DFT results

* triclinic potassium tantalum selenide K4Ta2Se9 (P1, triclinic): G0W0 with spin-orbit coupling calculated band gap 3.01 eV
* orthorhombic indium gallium sulfide InGaS3 (Cmc21, orthorhombic): rev-vdW-DF2 net moment 0.00 μB/atom